Mg2CuAlSe4 (space group #121) | DSH | calculated band gap 3.6 eV
YNi4Al (space group Cmmm) | MACE-MPA-0 (machine-learned potential) | bulk modulus 136 GPa